Computed values

aqueous-phase Si–N bond cleavage by H2O, assisted by H3PO4, at the Si(NH2)2-NH linkage of the ring Si(NH2)2NH(SiH2NH) (cluster model of silicon nitride), explicit solvation by 3 further H2O, 1 mol/L etchant, second pathway other than the lowest identified, proceeding associatively / PBE0-D3(BJ)/SMD//B3LYP-D4 (remark: this method missed its lab check; ωB97M-V's Si-N barriers are far below those from measured etch rates) / Gibbs free energy barrier at 25 °C (largest rise from the reactants or any preceding minimum) 31.4 kJ/mol
ferroelectric o-phase (Pca21) Hf0.5Zr0.5O2 (001) layer between two grounded Ti-terminated TiN (111) contacts, 8 cation planes thick, ordered alloy, rock-salt TiN strained to fit the film, abrupt single-domain model, polarization counted from cubic fluorite, with 1 O added for each outermost cation at its top interface, polarized toward the top interface / r²SCAN+rVV10 (remark: the same calculation in HSE06 missed its lab check; a band edge is near the Fermi level in r2SCAN+rVV10, so carriers may spill into the film) / electron barrier height for polarization directed away from the interface 0.87 eV / electron Schottky barrier height with polarization pointing toward the interface 0.27 eV / Schottky barrier for holes Φ_Bp (P away from the contact) 3.74 eV / p-type Schottky barrier with polarisation pointing towards the interface 4.34 eV
clean (0001) surface of ruthenium, N atom (in C4H12N2Si; bonded to 2 C and Si, and to Ru of the surface) of reacted SiH2(NMe2)2 (split into C4H13N2Si (on Ru) and H (on Ru)), θ = 0.99 nm⁻² / PBEsol ΔSCF on r²SCAN+rVV10 geometries (remark: not checked against measurements; other products may be lower) / core-level N 1s binding-energy shift (relative to N bonded to 2 C and Si in gaseous SiH2(NMe2)2, after adding the adsorbate-free surface's work function) 0.04 eV
Cu(111) with adsorbed BH2OC(CF3)(CHC(CF3)(O)) / detailed balance with unit sticking on r²SCAN+rVV10//rev-vdW-DF2 (remark: the same calculation in rev-vdW-DF2 missed its lab check on binding energies; some starts fell apart, so it may be short-lived) / log10 of the desorption rate constant in s⁻¹ at 200 °C 7.5 / log10 of the desorption rate constant in s⁻¹ at 300 °C 9.3 / log10 of the desorption rate constant in s⁻¹ at 400 °C 10.6
the first transition state in the aqueous cleavage of the Ta-O bond of TaO(OH)2-OTaO(OH)2 (a cluster model of Ta2O5) by Cl⁻, 3 further explicit waters, etchant at 1 mol/L, a path on which the metal first binds the new group; at this point: Ta-Cl forms / B3LYP-D4/C-PCM / Ta–O(leaving group) distance 2.125 angstrom / imag. freq. (abs. value) 60 cm^-1 / interatomic distance r(Ta-Cl) for the developing bond 3.444 angstrom / ∠(forming bond, bond to LG) 61 degrees
melt-quenched amorphous InGaZnO4 (quench rate 3 K/ps), O atom (bonded to 2 In and 1 Ga; to 2 In, 1 Ga and 1 Zn without the defect; 3.49 Å from the defect) at interstitial H (charge -1; as a hydroxyl; nearest metals Ga at 2.6 Å, Ga at 2.6 Å, Zn at 3.1 Å, Zn at 3.1 Å and Zn at 3.2 Å) / r²SCAN (remark: not checked against measurements; a learned potential made the glass; metals trap two of the electrons, and in HSE06 such forms are almost never as stable as charge +1; includes a lasting rearrangement of the glass; without the cell's charged background, about 0.2 eV higher per unit of positive charge; with the core hole its sign may differ) / initial-state chemical shift of the O 1s binding energy from its mean in the defect-free film 0.23 eV / initial-state O 1s core-level shift (CLS) from the same atom's binding energy in the pristine structure 0.01 eV
α-quartz SiO2, H_i–F_O, charge 0, C1 symmetry, local vibrational mode: the highest of 4, mainly a stretch of Si-H / HSE06 at r²SCAN's lattice / ω_harm 2518 cm^-1
gas-phase reaction Si(CH3)2(N(CH3)2)2 + Si(NH2)(OSiH3)3 → Si(CH3)2(N(CH3)2)(NHSi(OSiH3)3) + HN(CH3)2, second reactant: a molecular model of an amino group on oxide; surface modeled: silicon oxynitride / transition-state theory with Eckart tunneling on ωB97M-V//ωB97X-D3(BJ) (remark: not checked against measurements) / log10 of the reaction efficiency k/k_coll at 100 °C in the high-pressure limit -23.3 / log10 of the reaction efficiency k/k_coll at 200 °C in the high-pressure limit -20.3 / log10 of the reaction efficiency k/k_coll at 300 °C in the high-pressure limit -18.3 / log10 of the reaction efficiency k/k_coll at 400 °C in the high-pressure limit -16.8